compound; space group; case; method; remark; result; experiment
TiO₂:Hf (rutile, 1 Hf_Ti in 8 f.u.); -; coherent (110) film at 0% biaxial strain, one C2/m domain, ideal rutile axes chosen so that a ≤ b, 0 K, strain held constant; r²SCAN+rVV10 with PBEsol's Born charges and ε∞; "this method missed its lab check; for one orientation of the dopants; undoped rutile TiO2 comes out much too soft"; "lowest principal static permittivity 157; middle principal static permittivity 181; highest principal static permittivity 259"; -
isolated neutral Ag–La diatomic system; -; lowest state found, referenced to the free atoms; scalar-relativistic ωB97M-V; not checked against measurements; "interaction energy (1.4 Å apart) 45.26 eV; interaction energy (1.5 Å apart) 29.60 eV; interaction energy (1.6 Å apart) 19.36 eV; interaction energy (1.8 Å apart) 8.154 eV; interaction energy (2 Å apart) 3.145 eV; interaction energy (2.2 Å apart) 0.711 eV"; -
a-WO₃ with 4.1 OH/nm² (W native oxide model); -; "reaction AcOH → OAc* + H* (by O-H scission; AcOH = acetic acid), supercell area 1.46 nm², p_gas = 10 Pa"; transition-state theory on optB88-vdW//r²SCAN+rVV10; "r2SCAN+rVV10 missed its lab check on sticking probabilities; a higher saddle may lie on the way; an unconfirmed saddle; one patch of a glass that a learned potential made; the product can fall back, so it assumes a further step that takes 1 s; with estimated vibrations"; "log10 of the net rate per site in s⁻¹, ignoring competing reactions (150 °C) -3.5; log10 of the net rate per site in s⁻¹, ignoring competing reactions (250 °C) -5.0; log10 of the net rate per site in s⁻¹, ignoring competing reactions (350 °C) -6.2; log10 of the net rate per site in s⁻¹, ignoring competing reactions (450 °C) -7.1"; -
reaction CF₃OH(g) → CF₃(g) + OH(g); -; parent molecule: trifluoromethanol; CCSD(T)//ωB97X-D3(BJ); not checked against measurements; bond dissociation energy at 0 K 4.88 eV; -
Si(100)-(2×1), with one H on each dimer atom; -; "surface Si atom (bonded to 2 Si, and to 2 F of the adsorbate; level with the adsorbate-free surface's top heavy atom) beside reacted F2 (split into 2 × F (on Si)), coverage 0.85 per nm²"; r²SCAN ΔSCF on r²SCAN+rVV10 geometries; other products may be lower; "core-level Si 2p3/2 binding energy (from the vacuum level of the adsorbate-free surface, calibrated to one measured line) 106.18 eV; core-level Si 2p3/2 binding-energy shift (relative to the substrate's own line) 2.33 eV; initial-state part of the Si 2p3/2 shift (relative to the substrate's own line) 1.42 eV; final-state (screening) part of the Si 2p3/2 shift (relative to the substrate's own line) 0.91 eV"; -
H interstitial in an amorphous In-Zn mixed oxide (In:Zn = 1:1 by moles of metal); -; site-averaged; r2SCAN; "a learned potential made the glass; not checked against measurements; leaves out levels buried in the valence band, so may be too shallow; some of its traps are shallow in r2SCAN, and may ionise in a larger cell"; filled Kohn-Sham defect level relative to the conduction band minimum (charge -1, as a hydroxyl beside two trapped electrons) -0.05 eV; -
an isolated pair of neutral Y and Zr atoms; -; lowest electronic state found, positive if the Zr end is positive; scalar-relativistic r²SCAN; -; "dipole moment (2.2 Å apart) -1.40 D; dipole moment (2.4 Å apart) 1.00 D"; -
amorphous InGaZnO4 with 6.9 OH per nm²; -; "reaction O-H* + O-SiMe2(NMe2)* → (O)2SiMe2* + HNMe2 (later ligand exchange; following O-H* + SiMe2(NMe2)2 → O-SiMe2(NMe2)* + HNMe2; the grafted Si is bonded to one O of the surface), 1.16 nm² cell"; r²SCAN+rVV10; "may be largely strain; one patch of a glass that a learned potential made; other bonds change too"; length of the new Si-O bond in the product 1.69 Å; -
(Al, Ce)-codoped ZrO₂ in the antipolar Pbca structure (6.25% and 3.12% cation substitution, respectively, with compensating vacancies at 1.56% of O sites); -; fully relaxed, single Zr₂₉Al₂CeO₆₃ SQS; r²SCAN+rVV10; -; "effective coordination number of O 3.3; mean bond length of O 2.129 Å"; -
Ga-substituted ZnO (P63mc, Zn-site dopant fraction 2.78%, dopant concentration 1.2×10²¹ cm⁻³); -; periodically repeated neutral dopants, lattice constants fixed at the undoped r2SCAN values, no SOC; r2SCAN; the same calculation in HSE06 missed its lab check; "rise of the absorption edge (undoped host with as many electrons in rigid bands) 1.353 eV; optical effective mass (undoped host with as many electrons in rigid bands) 0.470 m_e; unscreened plasma energy (undoped host with as many electrons in rigid bands) 1.86 eV"; -
TiN (titanium nitride); Fm3̄m; (201) face, non-reconstructed, misoriented from the (100) plane; r²SCAN+rVV10 on rescaled PBEsol geometries; not checked against measurements; work function 2.97 eV; TiN (Fm-3m): work function = 4.7 eV
the reaction Rh(Me-amd)(CO)* → Rh(CO)* + Me-amd* on Rh(111); -; Me-amd: N,N'-dimethylacetamidinate; RPBE//rev-vdW-DF2; -; activation barrier from the adsorbed reactant 0.52 eV; -